InScS₃ in Cmc2₁, #36, S vacancy, Wyckoff position 4a (0, 0.27, 0.27) by r2SCAN+rVV10 with HSE06 band edges (remark: further charges may be stable) => (2+/0) level relative to the valence band maximum 1.28 eV, (2+/0) level's depth below the conduction band minimum 1.39 eV
ZnErCsSe₃ in Cmcm, #63, Cs vacancy by r2SCAN+rVV10 with HSE06 band edges (remark: further charges may be stable; 4f levels left out) => (0/-) level relative to the valence band maximum 0.17 eV, (0/-) level's depth below the conduction band minimum 2.87 eV
Cu2ZnSiSe4 in Pmn21, Si on Zn's site by r2SCAN with HSE06 band edges (remark: further charges may be stable) => unpaired electron count at charge +2 0.00, unpaired electron count at charge +1 1, unpaired electron count at charge 0 0.00
PtIrSc₂(001) slab in P4/mmm, #123, half a layer of Pt termination above Sc by r2SCAN => work function φ 4.39 eV
C₂H₇FeO₈P(010) slab in P2₁/c, #14, H termination above O by r2SCAN+U+rVV10 => site-projected magnetic moment of the outermost Fe atoms 3.44 μ_B
ScBi₃Se₆(100) slab in P2₁/m, #11, Bi termination above Se, from the bulk band edges by HSE06 => EA 3.88 eV
calcium hydroxychloride(101̄0) slab in P6₃mc, #186, half a layer of O₂H₂ termination above CaCl by r2SCAN => surface energy 0.46 J/m2
TiMg₃BaN₄ in Cm, #8, Al incorporated on the Ti sublattice by r2SCAN with HSE06 band edges (remark: further charges may be stable) => E_ZPL (electron capture, initial charge 0) 2.87 eV, relaxation energy for electron capture in charge state 0 0.44 eV, mean energy of the phonons coupled to electron capture by a center of charge 0 56 meV, lower bound on the Huang–Rhys factor S for electron capture in charge state 0 7.9, classical ΔEb for nonradiative electron capture at charge 0 3.31 eV, emission peak energy for radiative electron capture in charge state 0 2.42 eV
Se0.938Fe0.062O2 in P42/mbc, random alloy by r2SCAN+rVV10 (remark: The cell didn't keep the structure that is given, since its atoms moved up to 1.2 Å from their sites and it was strained by 5%, so its values are those of a distorted form) => formation energy -0.77 eV per atom
AlAg₂F₆(001) slab in P2₁/c, #14, Ag termination above F by r2SCAN => outward displacement of the outermost Ag atoms relative to the slab centre -0.33 angstrom
IrRh₃Ge₄(001) slab in Pm, #6, Ge termination above Rh and Ir by r2SCAN => work function φ 4.63 eV
chalcopyrite ZnGeSb₂(001) slab, half a layer of Sb termination above ZnGe, from the bulk band edges by r2SCAN+rVV10 => VBM depth below vacuum 4.65 eV
4H-silicon carbide, N interstitial complexed with a C antisite on the Si site by HSE06 (remark: C_Si–N_i(-1) can rearrange into a lower defect; C_Si–N_i can rearrange into a lower defect; shallow levels aren't counted) => lowest stable charge state q_min -1 e
VIrGe in F-43m, (110) surface, ending in VIrGe over VIrGe by r2SCAN => surface energy 2.40 J/m2
ordered Hf₀.₈Ti₀.₂N(100) slab in I4/m, #87, half a layer of TiN termination above HfN by r2SCAN => site-projected magnetic moment of the outermost Ti atoms 0.37 μ_B
In₂AgLa(010) slab in Cmcm, #63, Ag termination above 2 In by r2SCAN => surface energy 0.74 J/m2
GaCd₂AgS₄(110) slab in I4̄2m, #121, AgGaS₂ termination above S, from the bulk band edges by r2SCAN => EA 4.68 eV
Ga₂InAs₃ in Cc, #9, Tm incorporated on the In sublattice, optimal growth conditions for forming the defect by r2SCAN+rVV10 with HSE06 band edges => E_form (EF at midgap) 2.06 eV
HfZrO4 in P21, Al on Zr's site by r2SCAN with HSE06 band edges (remark: further charges may be stable) => E_ZPL (electron capture, initial charge 0) 4.62 eV, relaxation energy for electron capture in charge state 0 1.30 eV, mean energy of the phonons coupled to electron capture by a center of charge 0 54 meV, lower bound on the Huang–Rhys factor S for electron capture in charge state 0 23.9, classical ΔEb for nonradiative electron capture at charge 0 2.12 eV, emission peak energy for radiative electron capture in charge state 0 3.32 eV
Cu₂CdSnTe₃.₆Se₀.₄ in I4̄2m, #121, random alloy by HSE06 => theoretical electronic band gap Eg with SOC included 0.50 eV, theoretical band-gap bowing 0.36 eV, bowing parameter with spin-orbit coupling 0.29 eV
KTeOF₃(201̄) slab in P2₁, #4, half a layer of F termination above K, Te, half a layer of F and O₂F₂ by r2SCAN => theoretical Eg(surface) 4.55 eV
Hf₂Ag₃F₁₄(110) slab in P1̄, #2, F termination above Ag by r2SCAN => surface energy 0.37 J/m2
Sr2RhSbO6 in P21/c, O vacancy, site 4e at 0.25 0.72 0.46 by HSE06 => (+/0) level relative to the valence band maximum 0.27 eV, (+/0) level's depth below the conduction band minimum 1.76 eV, (0/-) level relative to the valence band maximum 1.50 eV, (0/-) level's depth below the conduction band minimum 0.53 eV
AlAgGe₂O₆ in C2/c, #15, Ga incorporated on the Ge sublattice by HSE06 (remark: further charges may be stable) => (0/-) level relative to the valence band maximum 0.64 eV, (0/-) level's depth below the conduction band minimum 2.60 eV
Ga₂InCl₇(001) slab in Pna2₁, #33, Cl termination above Cl, from the bulk band edges by HSE06 => EA 3.29 eV
Sr₂P₆O₁₇ in P2₁, #4, H interstitial by r2SCAN with HSE06 band edges => (+/-) level relative to the valence band maximum 3.96 eV, (+/-) level's depth below the conduction band minimum 3.52 eV
Al₂₀Cr₂Ca(111) slab in Fd3̄m, #227, Ca termination above 3 Al and, on the other side, 3 Al termination above 3 Al and 6 Al by r2SCAN => mean surface energy γ 0.97 J/m2, average of the principal surface stresses (mean of both faces, tension positive) 2.3 N/m
NbPS in Immm, (010) surface, ending in P over Nb2S2 by r2SCAN => work function φ 5.19 eV
indium phosphide, P vacancy complexed with Se incorporated on the P sublattice by HSE06 => total spin moment for q = +2 0 μ_B
corundum-type Nb₂Mg₄O₉, native Mg interstitial, optimal growth conditions for forming the defect by r2SCAN with HSE06 band edges (remark: further charges may be stable) => defect formation energy ΔHD,q (q = +2, EF = EV) -5.86 eV, defect formation energy ΔHD,q (q = +1, EF = EV) -1.65 eV, defect formation energy ΔHD,q (q = 0, EF = EV) 2.74 eV
orthorhombic Ru₂Ge₃(010) slab, 2 Ge termination above 2 Ru, from the bulk band edges by r2SCAN => EA 3.64 eV
IrSn₃S₈(101̄7) slab in R3̄m, #166, S (out of 3 S) termination above S, 2 S (out of 3 S), 2 Sn, S (out of 3 S) and S by r2SCAN+rVV10 => work function φ 5.92 eV